DFT results

[ωB97M-V//r2SCAN+rVV10] amorphous SiO₂ with 4.1 OH per 100 Å² of surface, reaction OH* + tBuCOOH → O2CtBu* + H2O (tBuCOOH = pivalic acid), lateral cell area: 1.45 nm² (remark: r2SCAN+rVV10 missed its lab check on barriers; one patch of a glass that a learned potential made; the saddle covers only part of the step; the slab has a lower form): activation barrier from the adsorbed state = 1.22 eV, transition-state level, with the zero of energy at the separated reactants = -0.08 eV
[r2SCAN+rVV10] H/Si(100)-(2×1) with H-Si-Si-H dimers, etch step (*Si)2(*SiH)Si(CH3) + HCl(g) → (*Si)2SiCl(CH3) + *SiH2 (HCl breaking the Si-Si dimer bond), periodic slab with a lateral area of 1.18 nm² (remark: this method missed its lab check on barriers): activation energy from the adsorbed state = 1.21 eV, transition-state energy minus the sum of the isolated reactant energies = 1.05 eV, Ea (reverse) = 1.74 eV, effective activation energy Ea,eff (greatest rise from any state to any later state) = 1.21 eV
[RPBE//r2SCAN+rVV10] bare Ru(0001) slab, reaction Ta(NMe2)5 → Ta(NMe2)4* + NMe2* (Ta(NMe2)5 = pentakis(dimethylamido)tantalum), lateral cell area: 1.01 nm² (remark: r2SCAN+rVV10 missed its lab check on barriers; crowded by its periodic images): activation barrier from the adsorbed state = 0.07 eV, transition-state level, with the zero of energy at the separated reactants = 2.53 eV
[r2SCAN+rVV10] a-WO₃ surface (4.1 OH nm⁻²) representing the native oxide of tungsten, reaction O-H* + Ru(PhEt)(Et-chd) → O-Ru(Et-chd)(PhEt·H)* (Ru(PhEt)(Et-chd) = (1-ethyl-1,4-cyclohexadiene)(ethylbenzene)ruthenium), lateral cell area: 1.46 nm² (remark: this method missed its lab check on barriers; a lower path may exist; an electron probably moves on adsorption; crowded by its periodic images; may be too low, as electrons probably enter the slab's coarsely sampled conduction band; one patch of a glass that a learned potential made; the adsorbed molecule is an ion): activation barrier from the adsorbed state = 0.76 eV
[rev-vdW-DF2//r2SCAN+rVV10] clean TiN(100) surface, reaction MoCl5 → MoCl4* + Cl* at a full inhibitor layer of benzotriazole (bound by benzotriazole → C6H4N3* + ½ H2; 5.0 per nm²), lateral cell area: 1.78 nm² (remark: not checked against measurements; from a constrained structure, not a true saddle; its electronic state is in doubt; the adsorbed precursor is ionized, so this holds only at about one per cell): activation barrier from the adsorbed state = 4.86 eV
[HSE06-D3(BJ)//r2SCAN+rVV10] otherwise Cl-covered Ge(001)-2×1, reaction B2H6(g) → BH3* + BH3(g) (dissociative adsorption) at the two atoms of one dimer (bare Ge and bare Ge), 2.56 nm² cell (remark: r2SCAN+rVV10 missed its lab check on barriers; the products lie above the transition state; the saddle covers only part of the step): activation energy from the adsorbed state = 0.85 eV, ΔE‡ measured from the infinitely separated reactants = 0.26 eV, Ea,overall incl. desorption (largest energy increase from any state to a later one) = 1.31 eV
[RPBE//r2SCAN+rVV10] Co(0001) surface with a full monolayer of hydrogen adsorbed at fcc sites, reaction aniline → NHPh* + H* (by N-H scission), lateral cell area: 0.84 nm² (remark: r2SCAN+rVV10 missed its lab check on barriers): activation barrier from the adsorbed state = 2.11 eV, transition-state level, with the zero of energy at the separated reactants = 2.48 eV
[HSE06-D3(BJ)//r2SCAN+rVV10] amorphous Si2N2O with 1.7 NH2, 3.4 OH and 3.4 NH per nm², reaction O-H* + Si2H6 → O-SiH2(SiH3)* + H2, 1.18 nm² cell (remark: r2SCAN+rVV10 missed its lab check on barriers; its edge-sharing tetrahedra may be unusually reactive; one patch of a glass that a learned potential made; the slab has a lower form): activation barrier from the adsorbed state = 1.46 eV, transition-state level, with the zero of energy at the separated reactants = 0.87 eV
[r2SCAN+rVV10] α-AlF3(01-12) at its fivefold site, ligand transfer F* + GeCl4 → Cl* + GeFCl3, which hands Cl to a top Al atom (originally bonded to 5 F), 1.92 nm² cell (remark: this method missed its lab check on barriers; a lower path may exist): activation energy from the adsorbed state = 0.47 eV, relative energy of the transition state, with the separated reactants as zero = -0.26 eV, energy barrier of the back reaction from the adsorbed products = 0.11 eV
[HSE06-D3(BJ)//r2SCAN+rVV10] β-Si3N4(0001) with 6.0 NH2 and 6.0 NH per nm², reaction Hf-N-H* + SiH2I2 → Hf-N-SiH2I* + HI (next cycle's ligand exchange; following N-H* + HfCl4 → N-HfCl3* + HCl and then N-HfCl3* + NH3 → N-HfCl2(NH2)* + HCl and then N-HfCl2(NH2)* + NH3 → N-HfCl(NH2)2* + HCl and then N-HfCl(NH2)2* + NH3 → N-Hf(NH2)3* + HCl; the grafted Hf is bonded to one N and two NH2 of the surface), 1.50 nm² cell (remark: r2SCAN+rVV10 missed its lab check on barriers; a higher saddle may lie on the way): activation energy from the adsorbed state = 1.71 eV, ΔE‡ measured from the infinitely separated reactants = -0.50 eV, reverse barrier height with respect to the products in their adsorbed state = 2.07 eV, Ea,overall incl. desorption (largest energy increase from any state to a later one) = 2.11 eV
[r2SCAN+rVV10] otherwise H-covered 4H-SiC(0001), reaction GeH4(g) → GeH3* + H* (dissociative adsorption) at two neighbouring top atoms (bare Si and bare Si), 0.98 nm² cell (remark: this method missed its lab check on barriers; a higher saddle may lie on the way; a spin crossing wasn't calculated; no saddle was found): activation energy relative to the initial point of the path = 0.00 eV
[rev-vdW-DF2//r2SCAN+rVV10] uncovered Cu(111) surface, reaction Cl* + SiMe3* → SiMe3Cl (ligand's removal by a reducing agent's fragment; following SiMe3Cl → SiMe3* + Cl*; the grafted Si is bonded to three Cu of the surface), 0.88 nm² slab cell (remark: not checked against measurements): activation barrier = 1.19 eV, reverse barrier height with respect to the products in their adsorbed state = 1.01 eV
[HSE06-D3(BJ)//r2SCAN+rVV10 with a ωB97M-V cluster correction] Si₀.₅Ge₀.₅(100)-(2×1) with its dimer atoms each bearing one F, etch step (*Si)SiF3 + *Ge-F → *Si + *Ge + SiF4(g) (SiF4 leaving, with a neighbour's F; once the site has reacted with 2 F2), Si site with initial bonds d(Si–F) = 1.56, 1.59 and 1.60 Å, d(Si–Si) = 2.34 Å, A_cell = 1.22 nm² (remark: r2SCAN+rVV10 missed its lab check on barriers; one random arrangement of the alloy): activation barrier = 0.78 eV, reverse activation barrier relative to an intermediate = 0.90 eV
[optB88-vdW//r2SCAN+rVV10] bare W(110) slab, reaction SiMe2(nBu)(NMe2) → SiMe2(nBu)* + NMe2* (SiMe2(nBu)(NMe2) = butyl(dimethylamino)dimethylsilane), lateral cell area: 1.13 nm² (remark: r2SCAN+rVV10 missed its lab check on barriers; a lower path may exist; crowded by its periodic images): activation barrier from the adsorbed state = 0.83 eV, transition-state level, with the zero of energy at the separated reactants = -0.66 eV
[HSE06-D3(BJ)//r2SCAN+rVV10] hydroxyl-covered α-Al₂O₃(0001) surface bearing 15.3 bridging OH groups nm⁻², reaction O-H* + O-SiH2Cl* → (O)2SiH2* + HCl (later ligand exchange; following O-H* + SiH2Cl2 → O-SiH2Cl* + HCl; the grafted Si is bonded to one O of the surface), 1.37 nm² slab cell (remark: r2SCAN+rVV10 missed its lab check on barriers): activation barrier = 0.47 eV, Ea,rev (from an intermediate) = 0.19 eV, Ea,overall incl. desorption (largest energy increase from any state to a later one) = 0.80 eV
[optB88-vdW//r2SCAN+rVV10] amorphous MoO3 with 4.1 OH per nm² (a model of molybdenum's native oxide), reaction O-H* + Hf(MeCp)2Me(OMe) → O-Hf(MeCp)2Me* + MeOH (Hf(MeCp)2Me(OMe) = methoxo(methyl)bis(methylcyclopentadienyl)hafnium), 1.46 nm² cell (remark: r2SCAN+rVV10 missed its lab check on barriers; a lower, reacted state exists; an electron probably moves on adsorption; from a constrained structure, not a true saddle; one patch of a glass that a learned potential made): activation barrier from the adsorbed state = 0.20 eV